crystal & symmetry & system & measured & method & result \\
\hline
ordered AuBr0.5I0.5 & Amm2 & bromine-site selenium (Se_Br), substitution level 1/8 & - & PBE+D3(BJ) & a 3.872 Å; lattice constant b 6.927 Å; unit-cell parameter c 8.213 Å; average nearest-neighbor distance at the 2-coordinate dopant site 2.488 Å; volume change per atom -1.317 % \\
Ta2Si (ditantalum silicide) & I4/mcm & silicon-site tin (Sn_Si), doped with 12.5% tin & - & r²SCAN & a 6.212 Å; unit-cell parameter c 5.109 Å; average nearest-neighbor distance at the 10-coordinate dopant site 2.723 Å; volume change per atom 2.615 % \\
GeN4Si2 & Pm & nitrogen-site carbon (C_N) (site 4 of 8), substitution level 1/16 & - & GGA-PBE & a 7.831 Å; lattice constant b 3.005 Å; unit-cell parameter c 7.853 Å; average nearest-neighbor distance at the 3-coordinate dopant site 1.838 Å; volume change per atom 1.236 % \\
Se4SnTi & - & two-dimensional (2D) nanosheet & - & GGA-PBEsol & a 3.578 Å; lattice constant b 6.523 Å; separation of the outermost nuclei along the surface normal 3.149 Å \\
BeCd4Te8Zn3 & Pm & - & - & DFT-LDA & a 7.527 Å; lattice constant b 4.319 Å; unit-cell parameter c 14.29 Å \\
Na3Li3Bi2 & P-6m2 & Se substituting for Bi (next to 2 Li and 9 Na), 1 in 6 & - & GGA-PBE & a 5.097 Å; unit-cell parameter c 9.369 Å; average nearest-neighbor distance at the 11-coordinate dopant site 3.210 Å; volume change per atom -1.906 % \\
ordered PtS0.4Se1.6 & P1 & platinum-site chromium (Cr_Pt) (site 1 of 5), substitution level 1/10 & - & rVV10 & a 3.768 Å; lattice constant b 5.173 Å; unit-cell parameter c 16.44 Å; average nearest-neighbor distance at the 6-coordinate dopant site 2.530 Å; volume change per atom -0.254 % \\
As4Ga3In3Sb2 & P3m1 & antimony-site tellurium (Te_Sb) (next to 4 Ga), substitution level 1/6 & - & GGA-PBEsol & a 4.282 Å; unit-cell parameter c 20.94 Å; average nearest-neighbor distance at the 4-coordinate dopant site 2.739 Å; volume change per atom 0.850 % \\
Hf2S4Se2V & Cm & - & - & PBE+D3(BJ) & a 18.28 Å; lattice constant b 3.514 Å; unit-cell parameter c 5.798 Å; mass density 6.188 g/cc; mean nearest-neighbour (NN) spacing 2.483 Å; angle between the a and c axes of the conventional cell 90.18 deg \\
CuGaS2 (copper gallium sulfide) & R-3m & gallium-site mercury (Hg_Ga), substitution level 1/7 & - & r²SCAN & a 3.562 Å; unit-cell parameter c 17.42 Å; average nearest-neighbor distance at the 6-coordinate dopant site 2.709 Å; volume change per atom 2.259 % \\
ordered Cd0.25Hg0.5Zn0.25Te & Pmm2 & tellurium-site arsenic (As_Te) (next to 2 Hg and 2 Zn), doped with 6.25% arsenic & - & GGA-PBE & a 4.570 Å; lattice constant b 9.175 Å; unit-cell parameter c 6.503 Å; average nearest-neighbor distance at the 4-coordinate dopant site 2.542 Å; volume change per atom -1.939 % \\
kesterite CZTSe & - & copper-site lead (Pb_Cu) (site 1 of 2), substitution level 1/8 & - & GGA-PBE & a 5.875 Å; unit-cell parameter c 11.68 Å; average nearest-neighbor distance at the 4-coordinate dopant site 2.903 Å; volume change per atom 4.938 % \\
CuO2Sn & P4mm & - & - & PBE+D3(BJ) & a 3.859 Å; unit-cell parameter c 4.043 Å \\
Hg2K & - & (110)-oriented film, ≈11-Å-thick layer & - & GGA-PBEsol & a 8.827 Å; lattice constant b 9.534 Å; mean nearest-neighbour (NN) spacing 3.158 Å; separation of the outermost nuclei along the surface normal 9.941 Å \\
GaSb2Sc & R-3m & - & - & GGA-PBEsol & a 3.878 Å; unit-cell parameter c 22.07 Å \\
K2TiF6 (potassium hexafluorotitanate) & P-3m1 & - & a = 5.71, c = 4.65 Å (trigonal), density = 3.012 g/cm³ (trigonal, 288 K) & GGA-PBE & a 5.815 Å; unit-cell parameter c 4.771 Å; mass density 2.853 g/cc; mean nearest-neighbour (NN) spacing 2.113 Å; min. internuclear distance 1.894 Å \\
ordered AlP0.75As0.25 & P-4m2 & biaxially strained by +1.5% in the (001) plane & - & GGA-PBE & a 3.993 Å; unit-cell parameter c 10.97 Å \\
BiSbS3 & - & sheet & - & GGA-PBE & a 3.981 Å; lattice constant b 6.906 Å; separation of the outermost nuclei along the surface normal 6.604 Å \\
Ti2SiGe & P21/m & - & - & GGA-PBEsol & a 5.023 Å; lattice constant b 3.633 Å; unit-cell parameter c 13.41 Å \\
Ti3C2Ge & P63/mmc & - & a = 3.09, c = 17.76 Å & GGA-PBEsol & a 3.064 Å; unit-cell parameter c 17.71 Å \\
InN3ScY & C2/m & - & - & GGA-PBEsol & a 10.36 Å; lattice constant b 4.685 Å; unit-cell parameter c 6.641 Å; mass density 6.322 g/cc; mean nearest-neighbour (NN) spacing 2.269 Å; angle between the a and c axes of the conventional cell 108.6 deg \\
ordered Hf0.5Ti0.5N & P4/nmm & nitrogen-site carbon (C_N) (next to 5 Hf and 1 Ti), doped with 6.25% carbon & - & r²SCAN & a 3.120 Å; unit-cell parameter c 8.807 Å; average nearest-neighbor distance at the 6-coordinate dopant site 2.212 Å; volume change per atom 0.468 % \\
O4SbSc & Cmmm & scandium-site tin (Sn_Sc), substitution level 1/4 & - & GGA-PBE & a 6.709 Å; lattice constant b 6.942 Å; unit-cell parameter c 3.219 Å; average nearest-neighbor distance at the 6-coordinate dopant site 2.106 Å; volume change per atom 1.849 % \\
In4AlAs2Sb3 & Cm & - & - & GGA-PBEsol & a 14.68 Å; lattice constant b 4.452 Å; unit-cell parameter c 10.87 Å; mass density 5.390 g/cc; mean nearest-neighbour (NN) spacing 2.630 Å; angle between the a and c axes of the conventional cell 119.7 deg \\